| Crystal | Symmetry | System | Theory | DOS within ~0.4 eV of E_F [states/eV per atom] |
|---|---|---|---|---|
| Pd₃Ag | Cmmm, no. 65 | cadmium substituting for palladium (next to 4 Ag and 8 Pd), 1 in 27 | DFT (PBEsol) | 1.012 |